First-principles data

With r2SCAN+rVV10 with HSE06 band edges, we obtain for SiO2(101) (I-42d) contacted by tetragonal Ta2B(101) (remark: this method failed a lab check: a barrier's change between two metals on one substrate) an electron Schottky barrier of 2.24 eV and a hole Schottky barrier of 5.59 eV.

Calculations on an orthorhombic TiGe2(111)/β-Ta2N(10-10) junction with r2SCAN+rVV10 yield an interfacial work of separation of 3.18 J m⁻², a shortest film–substrate distance of 2.16 Å and a CPD of 0.23 eV.

With r2SCAN with HSE06 band edges, we obtain for the a-HfSiO4/largely disordered LaTl interface, interfacial oxygen 4.5 nm⁻² (remark: a learned potential made the glass; doubtful) a hole Schottky barrier of 5.091 eV.

Calculations on a tetragonal Li2CN2(101)/cubic GaAs(110) junction with r2SCAN+rVV10 with HSE06 band edges yield a VBM of Li2CN2 relative to GaAs of -1.18 eV and a CBM of Li2CN2 relative to GaAs of 2.44 eV.

Calculations on a bcc Cr(110)/monoclinic As2S3(010) junction with r2SCAN+rVV10 (remark: this method failed a lab check: work of separation) yield an interfacial work of separation of 2.46 J m⁻².

With DFT-r2SCAN, we obtain for amorphous Si0.9Ba0.1O1.63N0.18 on GaN (remark: a learned potential made the glass) a gate insulator density ρ_ins of 2.683 g/cc and an ε∞ of the gate dielectric of 2.407.

With a dielectric-dependent hybrid+SOC, we obtain for PbSnO3/SrSnO3 on SrSnO3(001) (remark: this method failed a lab check: barrier for electrons) a CBM of SrSnO3 relative to PbSnO3 of 0.040 eV.

With r2SCAN+rVV10, we obtain for an orthorhombic BaTiO3(100)/tetragonal CdZnTe2(001) [zincblende (100)] junction an interfacial work of separation of 0.64 J m⁻², a shortest film–substrate distance of 2.06 Å and an interface dipole of -0.74 eV.

With r2SCAN+rVV10, we obtain for Fm-3m ZrO2(110), distorted by relaxation, on P42/mnm MoO2(100) (remark: this method missed its lab check) a bulk static εr of the film material along the surface normal of 37.8 and an ion-clamped dielectric constant of the film's bulk crystal perpendicular to the film plane of 5.33.

With r2SCAN+rVV10 with HSE06 band edges, we obtain for the interface between CuPd(110) and Ta2O5(111) (B-type pentoxide type) an electron Schottky barrier of 1.35 eV.

With r2SCAN+rVV10, we obtain for TeO2 in bilayer form (remark: this method failed a lab check: normal stiffness) an out-of-plane interlayer force constant per unit area of 96.6 GPa/nm.

Calculations on amorphous P2Si2O9 on GaN with dielectric-dependent PBE0 (remark: a learned potential made the glass) yield a calculated gate dielectric bandgap of 9.200 eV.